HSE06-D3(BJ)//r2SCAN+rVV10 run on α-cristobalite SiO2(101) with 4.9 single silanols per nm², etch step (*CH2)2(*O)SiF + HF(g) + NH3(g) → (*CH2)2SiF2 + *OH + NH3(g) (HF breaking the Si-O back bond, with NH3 as the proton's relay; CH2 in place of two of the site's O neighbours), 1.63 nm² cell (remark: not checked against measurements) finished: ΔE_ads of the co-adsorbed reactant pair (negative if favorable) = -1.49 eV, ΣE(isolated products) − ΣE(isolated reactants) = 0.04 eV, energy of the separated products relative to the separated reactants for the best site found = -0.04 eV, energy of the adsorbed products relative to the separated reactants = -0.44 eV
r2SCAN+rVV10 run on β-Si3N4(0001) (OH: 6.0 nm⁻², NH: 6.0 nm⁻²), etch step (*N)Si(OH)3 + H2O(g) + H2O(g) → *NH + H2O(g) + Si(OH)4(g) (H2O breaking the last Si-N back bond, with a second H2O as the proton's relay; once the site has reacted with 2 H2O), 1.50 nm² cell (remark: not checked against measurements; the reference surface relaxed to a lower form; the surface is metastable, as it has a lower form) finished: ΔE_ads of the co-adsorbed reactant pair (negative if favorable) = -1.24 eV, ΣE(isolated products) − ΣE(isolated reactants) = -0.04 eV, energy of the adsorbed products relative to the separated reactants = -1.63 eV, ΔE for desorbing both volatile reaction products = 1.59 eV